film of SrCN2 (01-12) on MgSc2S4 (110); r2SCAN+rVV10 with HSE06 band edges; hole barrier from SrCN2 into MgSc2S4 0.502 eV; electron barrier from MgSc2S4 into SrCN2 2.30 eV
Ti5N2 [C2/c, monoclinic]; DFT (r2SCAN); average volume per atom 13.1 Å^3/atom
LaSn3 (110)/BaSrTi2O6 (100) [perovskite (110)]; r2SCAN+rVV10 (remark: this method failed a lab check: work of separation); W_sep 1.27 J m-2
film of RbI (100) on RbF (100); r2SCAN+rVV10 with HSE06 band edges; hole barrier from RbI into RbF 2.03 eV; electron barrier from RbF into RbI -1.11 eV
R-3m La2GeI2(0001) on F-43m GaAs(111)B; r2SCAN+rVV10; W_sep 0.204 J m-2; minimum distance across the interface d_min 2.95 Å; interface dipole -0.439 eV
YOBr/HfS3 heterobilayer; r2SCAN+rVV10 with HSE06 band edges (remark: this method failed a lab check: barrier for holes); hole barrier from HfS3 into YOBr 1.48 eV
Mo0.25W0.75Se2 on HfSe2; r2SCAN+rVV10; binding energy per unit area 15.7 meV Å⁻²; separation between the two sheets 3.49 Å; interface dipole -0.0808 eV
KBr (100)/Ca3PN (100); r2SCAN+rVV10; W_sep 0.466 J m-2; minimum distance across the interface d_min 2.73 Å; interface dipole -0.920 eV